Calculated properties

PET-MAD-S 1.6 (machine-learned potential) gives a sheet of Mo1 S1 Te1 (+1.5% biaxial strain in its plane) a lowest optical phonon at the zone centre (negative if imaginary) of 154.8 cm⁻¹.
PBEsol gives AuAg3In2 (P-6m2) a lattice constant a of 4.727 Å, a lattice constant c of 5.728 Å, a density of 11.24 g/cm³, a mean distance to the nearest neighbour of 2.763 Å, a shortest distance from Ag to its first shell of neighbours of 2.729 Å and a longest distance from Ag to its first shell of neighbours of 3.090 Å.